Relaxed structures from a DFT study of HCHO adsorbed on Mo(110) precovered with 2.3 acac per nm²

They can include metastable forms and reference structures, such as a clean host or a free molecule. Learned potentials proposed many of the starting structures, and made any amorphous part.

A slab (C21H30Mo100O9), relaxed in rev-vdW-DF2 with the first 50 atoms held:
160
Lattice="13.6343 0 0 -4.5448 12.8545 0 0 0 25" pbc="T T F"
Mo 0 0 6
Mo 2.727 0 6
Mo 5.454 0 6
Mo 8.181 0 6
Mo 10.907 0 6
Mo -0.909 2.571 6
Mo 1.818 2.571 6
Mo 4.545 2.571 6
Mo 7.272 2.571 6
Mo 9.998 2.571 6
Mo -1.818 5.142 6
Mo 0.909 5.142 6
Mo 3.636 5.142 6
Mo 6.363 5.142 6
Mo 9.089 5.142 6
Mo -2.727 7.713 6
Mo 0 7.713 6
Mo 2.727 7.713 6
Mo 5.454 7.713 6
Mo 8.181 7.713 6
Mo -3.636 10.284 6
Mo -0.909 10.284 6
Mo 1.818 10.284 6
Mo 4.545 10.284 6
Mo 7.272 10.284 6
Mo 0.909 1.286 8.226
Mo 3.636 1.286 8.226
Mo 6.363 1.286 8.226
Mo 9.089 1.286 8.226
Mo 11.816 1.286 8.226
Mo 0 3.856 8.226
Mo 2.727 3.856 8.226
Mo 5.454 3.856 8.226
Mo 8.181 3.856 8.226
Mo 10.907 3.856 8.226
Mo -0.909 6.427 8.226
Mo 1.818 6.427 8.226
Mo 4.545 6.427 8.226
Mo 7.272 6.427 8.226
Mo 9.999 6.427 8.226
Mo -1.818 8.998 8.226
Mo 0.909 8.998 8.226
Mo 3.636 8.998 8.226
Mo 6.363 8.998 8.226
Mo 9.089 8.998 8.226
Mo -2.727 11.569 8.226
Mo 0 11.569 8.226
Mo 2.727 11.569 8.226
Mo 5.454 11.569 8.226
Mo 8.181 11.569 8.226
Mo 0.007 0.006 10.402
Mo 4.549 2.574 10.421
Mo 9.984 2.553 10.441
Mo 3.661 5.147 10.438
Mo 9.1 5.152 10.402
Mo 0.024 7.728 10.426
Mo 2.738 7.704 10.443
Mo -0.88 10.292 10.447
Mo 4.551 10.284 10.409
Mo 5.461 0.004 10.469
Mo -0.887 2.572 10.456
Mo 1.827 2.578 10.477
Mo 7.249 2.569 10.475
Mo 0.914 5.13 10.452
Mo 6.365 5.131 10.505
Mo 11.819 5.129 10.452
Mo -2.719 7.723 10.483
Mo 5.465 7.689 10.475
Mo 8.2 7.716 10.465
Mo -3.636 10.285 10.465
Mo 1.819 10.292 10.47
Mo 7.268 10.272 10.484
Mo -1.799 12.839 10.468
Mo 3.636 12.841 10.462
Mo 6.385 12.845 10.479
Mo 0.911 1.201 12.629
Mo 3.692 1.225 12.649
Mo 11.817 1.182 12.605
Mo 9.07 1.289 12.583
Mo 2.698 3.775 12.618
Mo 10.851 3.849 12.577
Mo -0.881 6.345 12.629
Mo 1.88 6.419 12.599
Mo -1.787 8.881 12.608
Mo 0.914 8.958 12.611
Mo 3.72 8.997 12.6
Mo 6.324 8.983 12.613
Mo -2.695 11.564 12.572
Mo 2.688 11.564 12.593
Mo 6.476 1.296 12.678
Mo -0.103 3.785 12.699
Mo 5.374 3.817 12.666
Mo 8.282 3.842 12.662
Mo 7.27 6.304 12.68
Mo 4.446 6.4 12.675
Mo 9.963 6.376 12.661
Mo 9.023 8.983 12.701
Mo 0.003 11.468 12.711
Mo 5.397 11.484 12.677
Mo 8.249 11.565 12.694
O 10.373 0.361 14.048
O 1.395 2.9 14.08
O 10.499 8.103 14.082
O 6.229 2.718 14.3
O 12.163 3.797 14.335
O 5.167 5.232 14.284
O 1.645 7.694 14.271
O 7.659 8.991 14.335
O -1.353 11.495 14.338
C 3.071 7.688 14.371
C 2.516 0.911 14.47
C 2.656 2.372 14.542
C -2.069 6.091 14.454
C -1.879 7.55 14.534
C 6.962 11.253 14.472
C 7.104 12.723 14.537
C -1.013 5.09 14.637
H 3.417 8.753 14.643
C -0.93 12.805 14.63
H 1.484 0.517 14.713
C 7.448 3.317 14.689
H 10.525 5.736 14.725
C 6.42 5.761 14.689
C 8.055 10.296 14.664
H 5.929 10.863 14.741
C 7.497 4.77 14.773
H 3.409 7.056 15.207
H 8.28 1.467 15.448
H 8.356 5.12 15.353
H 12.098 1.709 15.587
H 3.133 4.196 15.598
H 5.639 7.562 15.608
H -1.365 9.365 15.589
C 8.183 2.524 15.745
C 3.192 3.108 15.747
C -1.319 8.275 15.735
H 0.777 12.054 15.693
C 12.096 0.623 15.767
H 5.107 0.954 15.843
H 0.571 4.261 15.825
C -0.093 5.132 15.834
H 0.526 6.039 15.831
H 9.709 9.541 15.809
C 0.026 12.852 15.798
H 4.251 2.866 15.9
H 9.192 2.927 15.909
C 6.299 6.717 15.853
H -0.266 8.005 15.88
C 8.961 10.341 15.872
H 9.495 11.297 15.945
H 13.114 0.327 16.051
H 7.283 7.135 16.106
H 11.421 0.404 16.615
H -1.887 8.012 16.647
H 7.627 2.563 16.702
H 2.62 2.835 16.654
H 5.896 6.188 16.737
H -0.518 12.699 16.749
H -0.685 5.112 16.768
H 8.368 10.198 16.795

A slab (C21H30Mo100O9), relaxed in rev-vdW-DF2 with the first 50 atoms held:
160
Lattice="13.6343 0 0 -4.5448 12.8545 0 0 0 25" pbc="T T F"
Mo 0 0 6
Mo 2.727 0 6
Mo 5.454 0 6
Mo 8.181 0 6
Mo 10.907 0 6
Mo -0.909 2.571 6
Mo 1.818 2.571 6
Mo 4.545 2.571 6
Mo 7.272 2.571 6
Mo 9.998 2.571 6
Mo -1.818 5.142 6
Mo 0.909 5.142 6
Mo 3.636 5.142 6
Mo 6.363 5.142 6
Mo 9.089 5.142 6
Mo -2.727 7.713 6
Mo 0 7.713 6
Mo 2.727 7.713 6
Mo 5.454 7.713 6
Mo 8.181 7.713 6
Mo -3.636 10.284 6
Mo -0.909 10.284 6
Mo 1.818 10.284 6
Mo 4.545 10.284 6
Mo 7.272 10.284 6
Mo 0.909 1.286 8.226
Mo 3.636 1.286 8.226
Mo 6.363 1.286 8.226
Mo 9.089 1.286 8.226
Mo 11.816 1.286 8.226
Mo 0 3.856 8.226
Mo 2.727 3.856 8.226
Mo 5.454 3.856 8.226
Mo 8.181 3.856 8.226
Mo 10.907 3.856 8.226
Mo -0.909 6.427 8.226
Mo 1.818 6.427 8.226
Mo 4.545 6.427 8.226
Mo 7.272 6.427 8.226
Mo 9.999 6.427 8.226
Mo -1.818 8.998 8.226
Mo 0.909 8.998 8.226
Mo 3.636 8.998 8.226
Mo 6.363 8.998 8.226
Mo 9.089 8.998 8.226
Mo -2.727 11.569 8.226
Mo 0 11.569 8.226
Mo 2.727 11.569 8.226
Mo 5.454 11.569 8.226
Mo 8.181 11.569 8.226
Mo 0.008 0.006 10.403
Mo 4.549 2.574 10.421
Mo 9.983 2.553 10.441
Mo 3.661 5.146 10.439
Mo 9.099 5.151 10.401
Mo 0.023 7.727 10.426
Mo 2.737 7.705 10.443
Mo -0.88 10.292 10.448
Mo 4.551 10.284 10.409
Mo 5.46 0.004 10.469
Mo -0.887 2.572 10.456
Mo 1.827 2.578 10.477
Mo 7.249 2.569 10.475
Mo 0.914 5.131 10.452
Mo 6.365 5.131 10.505
Mo 11.818 5.129 10.453
Mo -2.72 7.723 10.483
Mo 5.465 7.689 10.475
Mo 8.2 7.717 10.465
Mo -3.636 10.285 10.464
Mo 1.819 10.292 10.47
Mo 7.268 10.272 10.484
Mo -1.799 12.839 10.468
Mo 3.636 12.841 10.462
Mo 6.385 12.846 10.479
Mo 0.912 1.201 12.63
Mo 3.692 1.225 12.649
Mo 11.817 1.183 12.605
Mo 9.07 1.289 12.582
Mo 2.698 3.775 12.619
Mo 10.852 3.848 12.577
Mo -0.882 6.345 12.629
Mo 1.88 6.42 12.599
Mo -1.787 8.881 12.609
Mo 0.913 8.959 12.611
Mo 3.719 8.997 12.599
Mo 6.323 8.984 12.611
Mo -2.695 11.564 12.572
Mo 2.688 11.564 12.593
Mo 6.475 1.296 12.679
Mo -0.101 3.787 12.699
Mo 5.374 3.818 12.667
Mo 8.282 3.843 12.66
Mo 7.27 6.306 12.678
Mo 4.447 6.4 12.674
Mo 9.963 6.377 12.662
Mo 9.024 8.987 12.702
Mo 0.003 11.47 12.711
Mo 5.397 11.485 12.676
Mo 8.248 11.565 12.693
O 10.372 0.362 14.048
O 1.394 2.899 14.081
O 10.496 8.1 14.082
O 6.234 2.723 14.299
O 12.164 3.796 14.335
O 5.17 5.233 14.283
O 1.644 7.694 14.271
O 7.656 8.989 14.334
O -1.352 11.495 14.338
C 3.069 7.688 14.37
C 2.518 0.911 14.472
C 2.658 2.372 14.543
C -2.071 6.09 14.455
C -1.881 7.549 14.535
C 6.961 11.252 14.471
C 7.103 12.722 14.536
C -1.013 5.089 14.637
H 3.416 8.755 14.64
C -0.929 12.806 14.631
H 1.486 0.517 14.715
C 7.452 3.324 14.688
H 10.525 5.734 14.729
C 6.422 5.764 14.689
C 8.053 10.294 14.663
H 5.928 10.864 14.742
C 7.499 4.775 14.774
H 3.408 7.058 15.206
H 8.284 1.474 15.447
H 8.358 5.125 15.356
H 12.087 1.707 15.591
H 3.141 4.196 15.597
H 5.638 7.566 15.609
H -1.374 9.364 15.592
C 8.19 2.531 15.743
C 3.192 3.107 15.749
C -1.324 8.274 15.737
H 0.783 12.056 15.686
C 12.093 0.621 15.768
H 5.106 0.956 15.845
H 0.57 4.261 15.826
C -0.095 5.132 15.835
H 0.521 6.04 15.833
H 9.705 9.54 15.811
C 0.03 12.851 15.797
H 4.249 2.86 15.906
H 9.2 2.934 15.903
C 6.297 6.72 15.853
H -0.269 8.009 15.88
C 8.956 10.339 15.873
H 9.489 11.296 15.946
H 13.115 0.332 16.047
H 7.279 7.138 16.112
H 11.423 0.393 16.618
H -1.889 8.007 16.65
H 7.636 2.571 16.701
H 2.615 2.84 16.653
H 5.89 6.19 16.736
H -0.512 12.692 16.748
H -0.689 5.109 16.767
H 8.362 10.196 16.795

A slab (C21H30Mo100O9), relaxed in rev-vdW-DF2 with the first 50 atoms held:
160
Lattice="13.6343 0 0 -4.5448 12.8545 0 0 0 25" pbc="T T F"
Mo 0 0 6
Mo 2.727 0 6
Mo 5.454 0 6
Mo 8.181 0 6
Mo 10.907 0 6
Mo -0.909 2.571 6
Mo 1.818 2.571 6
Mo 4.545 2.571 6
Mo 7.272 2.571 6
Mo 9.998 2.571 6
Mo -1.818 5.142 6
Mo 0.909 5.142 6
Mo 3.636 5.142 6
Mo 6.363 5.142 6
Mo 9.089 5.142 6
Mo -2.727 7.713 6
Mo 0 7.713 6
Mo 2.727 7.713 6
Mo 5.454 7.713 6
Mo 8.181 7.713 6
Mo -3.636 10.284 6
Mo -0.909 10.284 6
Mo 1.818 10.284 6
Mo 4.545 10.284 6
Mo 7.272 10.284 6
Mo 0.909 1.286 8.226
Mo 3.636 1.286 8.226
Mo 6.363 1.286 8.226
Mo 9.089 1.286 8.226
Mo 11.816 1.286 8.226
Mo 0 3.856 8.226
Mo 2.727 3.856 8.226
Mo 5.454 3.856 8.226
Mo 8.181 3.856 8.226
Mo 10.907 3.856 8.226
Mo -0.909 6.427 8.226
Mo 1.818 6.427 8.226
Mo 4.545 6.427 8.226
Mo 7.272 6.427 8.226
Mo 9.999 6.427 8.226
Mo -1.818 8.998 8.226
Mo 0.909 8.998 8.226
Mo 3.636 8.998 8.226
Mo 6.363 8.998 8.226
Mo 9.089 8.998 8.226
Mo -2.727 11.569 8.226
Mo 0 11.569 8.226
Mo 2.727 11.569 8.226
Mo 5.454 11.569 8.226
Mo 8.181 11.569 8.226
Mo 2.739 0.007 10.415
Mo 9.999 2.582 10.403
Mo 0.909 5.131 10.448
Mo 3.65 5.151 10.411
Mo 6.362 5.163 10.45
Mo 2.716 7.715 10.428
Mo 10.901 7.725 10.409
Mo 4.534 10.296 10.415
Mo 9.077 12.842 10.442
Mo 5.446 0.008 10.49
Mo 10.886 0.024 10.474
Mo -0.911 2.594 10.456
Mo 1.809 2.567 10.463
Mo 4.551 2.578 10.492
Mo 7.268 2.565 10.471
Mo -1.816 5.158 10.472
Mo 9.066 5.151 10.469
Mo 0.005 7.736 10.457
Mo 5.464 7.716 10.459
Mo 8.181 7.718 10.463
Mo -0.92 10.278 10.487
Mo 1.787 10.286 10.489
Mo 7.258 10.287 10.461
Mo 9.996 10.268 10.467
Mo 3.62 12.849 10.488
Mo 0.922 1.252 12.585
Mo 11.718 1.264 12.6
Mo 10.827 3.831 12.63
Mo 5.348 3.854 12.614
Mo 8.165 3.884 12.579
Mo -1.014 6.386 12.598
Mo 1.82 6.459 12.586
Mo 4.472 6.478 12.581
Mo 9.933 6.465 12.648
Mo 3.685 9.04 12.578
Mo 6.402 8.96 12.597
Mo 2.72 11.528 12.615
Mo 8.181 11.572 12.583
Mo 3.599 1.243 12.664
Mo 6.362 1.196 12.722
Mo 9.057 1.348 12.698
Mo -0.028 3.76 12.689
Mo 2.67 3.904 12.672
Mo 7.174 6.396 12.708
Mo -1.861 8.938 12.665
Mo 0.939 8.918 12.663
Mo 9.067 9.1 12.665
Mo -0.127 11.51 12.719
Mo 5.386 11.5 12.68
Mo -2.826 11.679 12.663
O 5.052 2.313 14.083
O -1.351 4.864 14.088
O -0.459 9.604 14.09
O 6.891 12.497 14.051
O 0.439 2.476 14.332
O 7.662 5.135 14.343
O 1.729 7.607 14.331
C 3.159 7.64 14.324
O -3.175 9.352 14.324
O 2.295 12.783 14.361
C 9.204 0.041 14.477
C 10.539 0.667 14.542
C 2.8 2.647 14.472
C 4.115 3.31 14.547
C 10.032 5.259 14.475
C 11.365 5.879 14.535
C 8.758 5.973 14.628
H 3.496 8.703 14.616
C 7.936 0.741 14.678
H 2.811 1.548 14.74
C 1.513 3.324 14.653
H 10.008 4.156 14.721
C -3.134 10.698 14.737
H 4.642 11.782 14.725
C -0.508 10.836 14.787
C -1.865 11.345 14.906
H 3.579 7.005 15.126
H 8.418 10.706 15.349
H -0.693 6.964 15.547
H -1.927 12.274 15.481
H 12.12 1.718 15.584
H 5.642 4.428 15.604
H 1.448 10.595 15.646
C -1.739 6.662 15.716
H 7.492 7.361 15.669
C 9.399 11.051 15.712
C 11.099 1.351 15.768
H 6.674 2.046 15.825
C 4.623 4.042 15.768
H 0.192 4.531 15.835
C 8.482 6.895 15.792
C 7.681 1.615 15.884
H 8.398 2.443 15.946
C 1.232 4.188 15.861
H 1.877 5.075 15.888
H -2.325 7.578 15.857
H 9.224 7.701 15.852
C 0.444 10.926 15.946
H -4.288 12.137 15.873
H 10.478 2.212 16.048
H 3.972 4.895 15.998
H 0.521 11.967 16.289
H 11.121 0.647 16.621
H 4.632 3.37 16.646
H -1.789 6.054 16.638
H 8.489 6.327 16.742
H 9.595 10.558 16.684
H 7.754 1.015 16.81
H 1.389 3.608 16.789
H 0.094 10.296 16.785

A slab (C21H30Mo100O9), relaxed in rev-vdW-DF2 with the first 50 atoms held:
160
Lattice="13.6343 0 0 -4.5448 12.8545 0 0 0 25" pbc="T T F"
Mo 0 0 6
Mo 2.727 0 6
Mo 5.454 0 6
Mo 8.181 0 6
Mo 10.907 0 6
Mo -0.909 2.571 6
Mo 1.818 2.571 6
Mo 4.545 2.571 6
Mo 7.272 2.571 6
Mo 9.998 2.571 6
Mo -1.818 5.142 6
Mo 0.909 5.142 6
Mo 3.636 5.142 6
Mo 6.363 5.142 6
Mo 9.089 5.142 6
Mo -2.727 7.713 6
Mo 0 7.713 6
Mo 2.727 7.713 6
Mo 5.454 7.713 6
Mo 8.181 7.713 6
Mo -3.636 10.284 6
Mo -0.909 10.284 6
Mo 1.818 10.284 6
Mo 4.545 10.284 6
Mo 7.272 10.284 6
Mo 0.909 1.286 8.226
Mo 3.636 1.286 8.226
Mo 6.363 1.286 8.226
Mo 9.089 1.286 8.226
Mo 11.816 1.286 8.226
Mo 0 3.856 8.226
Mo 2.727 3.856 8.226
Mo 5.454 3.856 8.226
Mo 8.181 3.856 8.226
Mo 10.907 3.856 8.226
Mo -0.909 6.427 8.226
Mo 1.818 6.427 8.226
Mo 4.545 6.427 8.226
Mo 7.272 6.427 8.226
Mo 9.999 6.427 8.226
Mo -1.818 8.998 8.226
Mo 0.909 8.998 8.226
Mo 3.636 8.998 8.226
Mo 6.363 8.998 8.226
Mo 9.089 8.998 8.226
Mo -2.727 11.569 8.226
Mo 0 11.569 8.226
Mo 2.727 11.569 8.226
Mo 5.454 11.569 8.226
Mo 8.181 11.569 8.226
Mo 0.039 0.006 10.428
Mo 2.726 0.003 10.439
Mo 8.184 0.039 10.441
Mo -0.902 2.554 10.404
Mo 4.538 2.558 10.441
Mo 7.254 2.563 10.449
Mo 9.997 2.602 10.445
Mo 3.669 5.17 10.424
Mo -2.712 7.709 10.438
Mo 0.026 7.722 10.432
Mo 8.193 7.742 10.423
Mo -0.942 10.273 10.42
Mo 4.537 10.263 10.446
Mo 1.809 2.578 10.49
Mo 0.902 5.136 10.486
Mo 6.366 5.144 10.48
Mo -1.816 5.162 10.457
Mo 9.06 5.166 10.467
Mo 2.751 7.71 10.465
Mo 5.489 7.722 10.467
Mo 1.818 10.272 10.494
Mo 7.253 10.291 10.495
Mo 9.988 10.294 10.472
Mo 0.913 12.846 10.475
Mo 6.354 12.846 10.477
Mo 10.91 3.844 12.523
Mo -1.775 8.903 12.536
Mo 11.755 1.231 12.593
Mo 0.972 1.294 12.633
Mo 3.641 1.258 12.61
Mo 6.286 1.272 12.641
Mo -0.175 3.761 12.646
Mo 2.759 3.846 12.63
Mo 5.433 3.816 12.637
Mo 1.748 6.304 12.62
Mo 4.539 6.402 12.637
Mo 9.948 6.4 12.629
Mo 3.612 8.87 12.643
Mo 9.114 9.02 12.602
Mo 0.879 9.051 12.648
Mo -0.103 11.538 12.619
Mo 8.22 11.636 12.65
Mo 9.079 1.273 12.655
Mo 8.11 3.781 12.661
Mo -0.908 6.392 12.69
Mo 7.298 6.524 12.696
Mo 6.403 9.082 12.667
Mo 5.319 11.542 12.667
Mo 2.795 11.554 12.674
Mo -2.754 11.579 12.811
O 9.623 4.742 14.044
O 9.468 0.11 14.343
O 0.677 2.719 14.267
O -0.623 5.127 14.333
O 5.014 5.191 14.32
O 2.317 8.838 14.266
C -2.946 9.773 14.311
O 6.215 10.553 14.288
O 2.048 12.828 14.264
C 1.825 4.9 14.546
C 7.385 5.21 14.467
C 8.746 5.787 14.539
C 2.37 10.251 14.536
C 10.686 0.752 14.592
C 1.854 3.409 14.623
C 0.602 5.762 14.596
C 6.143 5.967 14.643
H -2.087 9.084 14.63
C 0.937 10.755 14.553
C 0.821 12.216 14.607
C 7.353 12.737 14.576
H 7.323 4.099 14.717
O -2.716 11.078 14.74
C 7.373 11.251 14.685
H 9.754 9.335 14.759
H 12.71 0.316 15.175
H 2.636 5.319 15.156
H 0.263 10.223 15.247
H 4.619 1.1 15.626
H 9.755 2.438 15.571
H 10.361 6.73 15.623
H 2.547 1.72 15.747
C 10.605 1.756 15.722
H -0.328 7.395 15.66
H 4.925 7.415 15.66
H 4.182 10.068 15.707
C 4.678 0.013 15.775
H 11.526 2.357 15.774
C 2.502 2.812 15.846
C 9.316 6.42 15.788
C 0.51 6.692 15.787
C 5.871 6.874 15.819
C 3.178 10.508 15.794
H 1.432 7.278 15.901
H 6.663 7.623 15.947
H 8.022 9.586 15.885
C 7.966 10.683 15.949
H -0.878 12.459 15.911
H 3.517 3.209 15.993
H 3.296 11.585 15.971
H 8.736 7.306 16.075
H 8.971 11.087 16.134
H 9.296 5.7 16.626
H 10.467 1.23 16.685
H 1.899 3.05 16.742
H 0.337 6.101 16.705
H 2.66 10.051 16.66
H 0.72 12.683 16.695
H 5.786 6.283 16.75
H 7.316 10.935 16.807
